First-principles data

- β-Si3N4(0001) with 6.0 NH2 and 6.0 NH per nm², then modified (NH2 replaced by F: 0.7 per nm²), recoil ejection of SiF from the surface, SiF with 3 Si-N bonds to the surface given 21.81 eV of translational energy straight out along the normal, its Si starting 2.32 Å under the highest atom, single run in a 1.50 nm² cell at 0 K: r2SCAN molecular dynamics greatest atomic displacement in the substrate at the instant the recoiling SiF escapes 1.38 Å